Calculated properties

[HSE] Zn4P2SbAs5 (Cm) (remark: doubtful: it includes the strain energy of another functional's geometry): E_f = -0.12 eV/atom
[WC] ordered Cd0.5Hg0.5Se (Cm): E_f = -0.38 eV/atom
[HSE] Y2Sc4As3Te3 (P-1): E_f = -1.58 eV/atom
[r²SCAN+SOC] WRu2Ir (Cmcm): E_f = -0.24 eV/atom